First-principles data

1. hydroxylated (0001) surface of α-Al₂O₃ with a bridging OH density of 15.3 nm⁻², surface O atom (bonded to 2 Al, and to Al of the adsorbate; accepting an H bond from O; level with the adsorbate-free surface's top heavy atom; one of 2 alike) beside the adsorbed product of the step O-H* + O-AlMe2* → (O)2AlMe* + CH4 (earlier: AlMe3 monomer binds at O-H and loses Me as CH4), adsorbed at a surface density of 0.73 × 10¹⁴ per cm²: r2SCAN on r2SCAN+rVV10 geometries (remark: the product may have lower forms) ground-state q_Bader(O) -1.65 e, final-state Bader charge of O, including the core-hole charge -0.93 e, full span of initial-state O 1s XPS shifts within the set of like atoms (highest − lowest) 0.07 eV